HSE06 run on F on O's site in amorphous In-Ga-Zn oxide (In:Ga:Zn = 10:1:1), mean over sites (remark: a learned potential made the glass; not checked against measurements; the sites that gave a value needn't be typical) finished: ΔE for filling V_O with ½F2 (q = 0 → +1, E_F = E_CBM, negative if favorable) = -4.65 eV